| Compound | Space group | Method | Density ρ [g cm⁻³] | Mean NN distance [Å] | Cell parameter a [Å] | Unit-cell parameter c [Å] | d_min(Zn–any atom) [Å] |
|---|---|---|---|---|---|---|---|
| hexagonal zinc diselenide | P6_3/mmc | PBE+D3(BJ) | 6.141 | 2.582 | 3.646 | 10.49 | 2.582 |